1T-PtSe2 (space group P-3m1), sheet, 4 layers by DFT-PBEsol → vacuum work function 4.85 eV
AsGaSe2Te (space group Cm, No. 8), ultrathin sheet, 2L by rev-vdW-DF2 (remark: doubtful) → vacuum work function 5.51 eV
WGeSi (space group C2/m), (100) surface, 8.0 Å film by DFT-PBEsol → vacuum work function 4.54 eV
HfSeTe (space group P3m1, No. 156), ultrathin sheet, 1 layer thick by DFT (LDA) → vacuum work function 5.06 eV
ZrSnS2TeSe, ultrathin sheet by DFT-PBEsol (remark: doubtful) → vacuum work function 5.51 eV
Ni-Al compound Ni2Al5 (space group C2/m, No. 12), (100) slab, slab thickness = 4.4 Å by DFT-r2SCAN → vacuum work function 4.41 eV
HfZr2CN2 (010) surface (space group Imm2, No. 44), slab thickness = 9.2 Å by DFT (LDA) → vacuum work function 2.69 eV
RhCo (space group Amm2), (010) surface, 7.4 Å film by DFT-PBEsol → vacuum work function 4.98 eV